{"compound": "hexagonal Ti₅CuSb₃", "space_group": "P6₃/mcm, no. 193", "system": "(112̄0) surface plane", "method": "r2SCAN", "surface energy [J/m²]": 1.44}
{"compound": "trigonal ScMg₂Au₃", "space_group": "P3̄m1, no. 164", "method": "r2SCAN", "formation energy [eV per atom]": -0.72}
{"compound": "orthorhombic Ba₃AlP₃", "space_group": "Cmce, no. 64", "method": "HSE06", "calculated least direct gap [eV]": 1.36, "calculated band gap with spin-orbit coupling [eV]": 1.31}
{"compound": "Ca2LaCuF8", "space_group": "I4/mmm", "method": "r2SCAN", "density [g/cm³]": 4.31, "energy above competing phases [meV/atom]": 138, "cohesive energy [eV/atom]": 5.29}
{"compound": "PbZrO4", "space_group": "I41/a", "method": "strained cells' stresses (r2SCAN)", "longitudinal modulus, as AMSET was given it [GPa]": 227}
{"compound": "monoclinic AgCuHgSiS₄", "space_group": "Pc, no. 7", "method": "r2SCAN+rVV10", "bulk modulus [GPa]": 74}
{"compound": "hexagonal ordered Hf₀.₇₅Zr₀.₂₅", "space_group": "P6₃/mmc, no. 194", "system": "(202̄1) surface plane", "method": "r2SCAN", "work function [eV]": 3.89}
{"compound": "monoclinic Ag₂NiMnO₄", "space_group": "P2/m, no. 10", "method": "Boltzmann equation in r2SCAN+U", "share of the lattice thermal conductivity that is tunnelling between modes at 300 K by the Boltzmann equation in r2SCAN+U [%]": 0.75, "mean width of the phonons, as a share of their frequency, in r2SCAN+U at 300 K [%]": 0.9}
{"compound": "Cu3V2O8", "space_group": "P-1", "method": "PBE0", "calculated least direct gap [eV]": 4.26, "density [g/cm³]": 4.24, "energy above competing phases [meV/atom]": 6, "lab value": "density 4.5 g/cm³ (mcbirneyite, calculated from X-ray cell)"}
{"compound": "KCdSb", "space_group": "P4/nmm", "method": "Meep, on r2SCAN with the gap of HSE06", "wire-grid extinction ratio at 365 nm [dB]": 28.2, "wire-grid transmittance at 365 nm [%]": 65}
{"compound": "rhombohedral Hf₂TiN₂", "space_group": "R3̄m, no. 166", "method": "r2SCAN", "magnetic moment [μB per atom]": 0.00}
{"compound": "monoclinic Sr₂VBr₆", "space_group": "C2/m, no. 12", "system": "temperature: 300, mass of: Br, mass: 35.5", "method": "Boltzmann equation in r2SCAN+U+rVV10, with Br's mass set to 35.5", "remark": "without scattering by spins", "lattice thermal conductivity along c at 300 K by the Boltzmann equation in r2SCAN+U, with one element's mass changed [W/(m K)]": 1.76}
{"compound": "Hf2CuGe4", "space_group": "Cmcm", "system": "(131) surface", "method": "r2SCAN", "surface energy [J/m²]": 1.50}
{"compound": "Sr4Rh3C5", "space_group": "C2/m", "method": "PBEsol", "magnetic moment [μB per atom]": 0.00}
{"compound": "trigonal Ti₃Pt₂Zn", "space_group": "P3̄m1, no. 164", "system": "(0001) surface plane", "method": "r2SCAN", "surface energy [J/m²]": 1.69}
{"compound": "triclinic CrHf₂O₆", "space_group": "P1̄, no. 2", "method": "r2SCAN+U", "magnetic moment [μB per atom]": 0.22}